CuInP2S6-type CuLaP2S6 monolayer, in a form with no polar shift, on the polar form's lattice by GGA-PBEsol (remark: not checked against measurements) -> E_rel (reference: polar phase) 250.55 meV per 10-atom cell
CuInP2S6-type CuInP2Se6 monolayer, at -1% biaxial strain, in a form with no polar shift, on the polar form's lattice by LDA (remark: not checked against measurements) -> E_rel (reference: polar phase) 25.83 meV per 10-atom cell
a CuInP2S6-type monolayer of AgInP2Se6, in a form with no polar shift, on its own relaxed lattice by r²SCAN (remark: not checked against measurements; it has no polar well) -> E_rel (reference: polar phase) -0.02 meV per 10-atom cell
a CuInP2S6-type monolayer of CuGaP2Se6, in a form with no polar shift, on the polar form's lattice by r²SCAN (remark: not checked against measurements) -> E_rel (reference: polar phase) 148.57 meV per 10-atom cell
CuInP2S6-type CuAlP2Se6 monolayer, in a form that is antipolar, with alternate rows of cells reversed, on the polar form's lattice by GGA-PBEsol (remark: not checked against measurements) -> E_rel (reference: polar phase) -78.5 meV per 10-atom cell